Computed values

Q: What does r²SCAN+rVV10 give for the reaction Si-O + H2S → Si-SH + H-O of one molecule with one Si-O bond in amorphous SiOCN with 11 at.% H (Si40O40N18C10H14 model) (at one 1.68 Å bond picked for a low product, with the attacked Si bonded to 2 O, 1 N and 1 C, and the leaving O to 2 Si at an angle of 153° to the bond, before the molecule comes) (remark: the glass is a bond-switching model)?
A: The atoms-in-molecules (AIM) charge on the Si undergoing attack is 3.04 e and the AIM charge on the departing oxygen atom is -1.63 e.

Q: What does r²SCAN+rVV10 give for the reaction Si-CH3 + HBr → Si-Br + CH4 of one molecule with one Si-CH3 bond in hydrogenated a-SiC containing 42 atom % H (Si40C44H60 supercell) (at one 1.89 Å bond picked as typical, with the attacked Si bonded to 3 C and 1 Si, and the leaving C to 3 H and 1 Si at angles of 107°, 107° and 119° to the bond, before the molecule comes) (remark: the glass is a bond-switching model)?
A: The atoms-in-molecules (AIM) charge on the Si undergoing attack is 2.02 e and the AIM charge on the departing carbon atom is -0.74 e.